{"compound": "dissociation of adsorbed CoCl2 into adsorbed CoCl and Cl on the Co/Si-terminated CoSi(100) surface", "method": "optB88-vdW//rev-vdW-DF2", "remark": "this method puts whole depositions too far uphill", "reaction energy (each species adsorbed separately) [eV]": 0.45}
{"compound": "the reaction Ta((CH3)3CNH)(NH2)* + H* → Ta(NH2)* + (CH3)3CNH2* on N-terminated ε-TaN(10-11)", "method": "rev-vdW-DF2", "remark": "this method puts whole depositions too far uphill", "reaction energy (each species adsorbed separately) [eV]": 1.14}
{"compound": "CH3NH* fragmentation step giving CH3* + NH* on an Mo(110) slab", "method": "r2SCAN+rVV10//rev-vdW-DF2", "remark": "the same calculation in rev-vdW-DF2 missed its lab check", "activation barrier from the adsorbed reactant [eV]": 1.28}
{"compound": "HF-adsorbed rutile TiO2(110) (surface density 1.7 HF nm⁻², no preadsorbed species)", "system": "1.15 nm² surface cell", "method": "r2SCAN+rVV10", "remark": "a rebuilt layer, which a real surface needn't reach; sensitive to the slab's thickness", "highest occupied level of the slab's upper half (relative to vacuum) [eV]": -7.92, "lowest unoccupied level of the slab's upper half (relative to vacuum) [eV]": -5.21}
{"compound": "otherwise clean mixed-dimer InP(001)-(2×4) surface", "system": "reaction C2H5* + H* → C2H6(g) (recombinative desorption) at the two atoms of one dimer (In-C2H5 and P-H), 2.77 nm² surface cell", "method": "transition-state theory on r2SCAN+rVV10", "remark": "this method missed its lab check on barriers; a higher saddle may lie on the way; the surface rearranged as it relaxed", "log10 of the rate constant of crossing the barrier in s⁻¹ (400 °C)": 2.0, "log10 of the rate constant of crossing the barrier in s⁻¹ (550 °C)": 3.9, "log10 of the rate constant of crossing the barrier in s⁻¹ (700 °C)": 5.3}
{"compound": "W", "space_group": "Im-3m", "system": "under a constant hydrostatic pressure of 4 GPa, in shear on (112) along [-1-11], other stresses relaxed, stress and strain counted from the hydrostatic state", "method": "RPBE", "remark": "not checked against measurements", "ideal shear strength (first peak of the true stress) [GPa]": 17.4, "engineering shear strain at the peak stress [%]": 17.5}
{"compound": "Ru5 adsorbed on CH3-terminated α-cristobalite SiO2(101) (4.9 Si-CH3/nm²)", "system": "lowest-energy geometry found, no chemical reaction with the support", "method": "PBEsol", "remark": "the same calculation in r2SCAN+rVV10 missed its lab check", "energy per atom relative to the bulk metal [eV]": 3.44, "binding energy per atom against free atoms (positive if bound) [eV]": 4.33}
{"compound": "pair of neutral Ar and Cd atoms in vacuum", "system": "lowest state found, referenced to the free atoms", "method": "scalar-relativistic PBE0", "remark": "not checked against measurements", "interaction energy (2.2 Å apart) [eV]": 2.067, "interaction energy (2.4 Å apart) [eV]": 1.160, "interaction energy (2.6 Å apart) [eV]": 0.658, "interaction energy (2.8 Å apart) [eV]": 0.372, "interaction energy (3 Å apart) [eV]": 0.207, "interaction energy (3.25 Å apart) [eV]": 0.095}